Simulation summary

[r²SCAN+rVV10] Hf₀.₅Zr₀.₅O₂:Gd (Pca2₁, 6.25% cation-site substitution, 1.56% of O sites vacant for charge balance), (001) film, +2% biaxial strain, one Hf₁₅Zr₁₅Gd₂O₆₃ SQS: effective coordination number of Gd = 6.4, mean Gd bond length = 2.311 Å, effective coordination number of Hf = 6.6, mean Hf bond length = 2.142 Å, effective coordination number of Zr = 6.4, mean Zr bond length = 2.151 Å
[scalar-relativistic PBE0] isolated N⁰–Kr⁰ atom pair, lowest electronic state found, relative to the separated-atom limit (remark: not checked against measurements): interaction energy ΔE_int at 0.125 Å = 11776.3 eV, interaction energy ΔE_int at 0.15 Å = 8480.4 eV, interaction energy ΔE_int at 0.2 Å = 4894.3 eV, interaction energy ΔE_int at 0.25 Å = 3156.7 eV, interaction energy ΔE_int at 0.3 Å = 2130.5 eV, interaction energy ΔE_int at 0.35 Å = 1460.0 eV